Simulation summary

| Compound | Symmetry | Case | Method | Frequency below which heat is carried in 100 nm grains (50%) [cm-1] | Frequency below which heat is carried in 100 nm grains (90%) [cm-1] |
|---|---|---|---|---|---|
| Ca2BN2F | Pnma, No. 62 | at 600 K | DFT (r2SCAN) | 99 | 205 |
| MnCrO4 (manganese(II) chromate) | Cmcm, No. 63 | at 300 K | r2SCAN+U | 90 | 190 |
| BaAgScTe3 | Cmcm, No. 63 | at 300 K | r2SCAN+rVV10 | 38 | 140 |
| CdGaSbTe | R3m, No. 160 | at 300 K | r2SCAN+rVV10 | 50 | 100 |
| K2SiAs2 | Ibam, No. 72 | at 600 K | r2SCAN+rVV10 | 45 | 326 |
| Y6NiSi2S14 | P3, No. 143 | at 600 K | DFT (r2SCAN) | 47 | 110 |
| monoclinic wolframite-type cupric tungstate | - | at 300 K | DFT (r2SCAN) | 85 | 341 |
| CaY2Te4 | P2/m, No. 10 | at 300 K | r2SCAN+rVV10 | 57 | 127 |
| Cs2LiNbS4 | P-1, No. 2 | at 300 K | r2SCAN+rVV10 | 28 | 69 |
| LaMn3Ga4O12 | Im-3, No. 204 | at 600 K | r2SCAN+U | 82 | 254 |
| MgZrRhAl | F-43m, No. 216 | at 600 K | DFT (r2SCAN) | 84 | 196 |
| PbO2 | I41/amd | at 300 K | DFT (r2SCAN) | 72 | 390 |
| BaY2S4 | Cmcm, No. 63 | at 600 K | r2SCAN+rVV10 | 59 | 167 |
| TaOI2 | C2/m | at 300 K | r2SCAN+rVV10 | 79 | 238 |
| IrP2 (iridium diphosphide) | P21/c, No. 14 | at 300 K | DFT (r2SCAN) | 109 | 190 |
| ScGaO3 | R-3 | at 600 K | DFT (r2SCAN) | 108 | 294 |
| K2AgAs | Cmcm | at 300 K | r2SCAN+rVV10 | 44 | 113 |
| Sr2MnGaTe5 | Cmc21, No. 36 | at 300 K | r2SCAN+rVV10 | 42 | 89 |
| SrIrCl6 | C2/c, No. 15 | at 300 K | r2SCAN+rVV10 | 31 | 65 |
| BaNi2Sn2O7 | I4/mmm, No. 139 | at 300 K | r2SCAN+U | 128 | 278 |
| SrSi2O5 | Cmce, No. 64 | at 600 K | DFT (r2SCAN) | 128 | 558 |
| CdBe4Te5 | I-4m2, No. 119 | at 600 K | r2SCAN+rVV10 | 79 | 122 |
| Pb2CdO2Br2 | C2/m | at 600 K | r2SCAN+rVV10 | 39 | 283 |
| Ba5Sb2O2 | P4/mmm, No. 123 | at 300 K | r2SCAN+rVV10 | 45 | 187 |
| ZnPtO3 | R-3, No. 148 | at 300 K | DFT (r2SCAN) | 76 | 184 |
| Ca2MgMoO6 | P21/c, No. 14 | at 300 K | DFT (r2SCAN) | 90 | 281 |
| LaHfNbO6 | P-31c, No. 163 | at 300 K | DFT (r2SCAN) | 60 | 235 |
| Ca6MnN5 | P63/mcm, No. 193 | at 600 K | DFT (r2SCAN) | 88 | 246 |
| La4N2Se3 | C2/c, No. 15 | at 600 K | r2SCAN+rVV10 | 50 | 170 |
| Mn5CrO8 | C2/m, No. 12 | at 300 K | r2SCAN+U | 93 | 264 |
| AgIn5Te8 | P-42m, No. 111 | at 600 K | r2SCAN+rVV10 | 28 | 53 |
| CaAg2P4O12 | P4/nbm, No. 125 | at 600 K | DFT (r2SCAN) | 110 | 639 |